Al₂O₃ (amorphous), reaction Al-O + CH3OH → Al-OCH3 + H-O of one molecule with one Al-O bond, for cleavage of one 1.73 Å bond selected for a low transition-state energy, where the attacked Al has 4 O neighbors and the departing O has 3 Al neighbors, with angles of 127° and 134° to the bond at that O by PBE0-D3(BJ) on r2SCAN+rVV10 geometries (remark: barely checked against measurements; a learned potential made the glass; other bonds change too; probably about 0.2 eV too low, to judge by coupled cluster on molecules; the search is unsure in glasses with a metal; includes the molecule's move from another atom, where it may react more easily; the attacked bond doesn't fully break) => ΔE‡ relative to the molecule's lowest minimum beside the bond 0.33 eV